1. tin diselenide (SnSe2), neutral tin antisite on the selenium site (Sn_Se) in a sheet, +0.5% in-plane biaxial strain, 36-atom supercell: PBE+D3(BJ) (remark: doubtful) EA 5.14 eV
2. hexagonal MoSTe [P6_3mc], free-standing 2D crystal, 2 layers thick: SevenNet-l3i5+D3(BJ) (machine-learned potential) cleavage energy 0.59 J m⁻²